r²SCAN+D3(BJ) predicts that ordered In0.5Al1.5NAs (space group Cm) has a cell volume per atom of 17 Å^3/atom.

SOGGA gives As5Ga6N (space group P31m) a B_0 of 82 GPa.

GGA-PBEsol gives Cu3S2Te2Ti (space group Cmm2) (remark: without LO-TO splitting) a highest phonon wavenumber at q = 0 (without LO–TO splitting) of 420 1/cm.

GGA-PBEsol predicts that Lu2SeSn (space group R-3m) has a Debye temperature derived from elastic moduli of 187.1 K.

r²SCAN predicts that CuLa3O6 (space group P2/m) has a mean bond length at the La site for 6-fold coordination of 2.471 Å.

r²SCAN+SOC predicts that BaCaSb2Zn (space group Cmc21) has a cell volume per atom of 32 Å^3/atom.

B3LYP gives CaCrO4 (space group I41/amd) a calculated bandgap of 3.8 eV.

r²SCAN predicts that Br5CsInRb (space group Pmmm) has a calculated bandgap of 2.3 eV.

HSE06+D3(BJ) gives Pt3S6Te2Ti (space group P3m1) a formation energy from the elements of -0.3 eV/atom.

SOGGA11 gives NiRuSc2 (space group Fm-3m) an electronic density of states near the Fermi level (within about 0.2 eV) of 0.462 states/eV per atom, a mean magnitude of the group velocity on the Fermi surface of 4.043 10⁵ m/s, a shear modulus (VRH average) of 53.33 GPa, an E_VRH of 139.1 GPa, an elastic modulus C11 of 190.6 GPa and an elastic modulus C12 of 82.60 GPa.

LDA+SOC predicts that Fr2KYI6 (space group Fm-3m) has a cell volume per atom of 46 Å^3/atom.

LDA+U predicts that GdGe2MgPt (space group I-4m2) has a cell volume per atom of 18 Å^3/atom.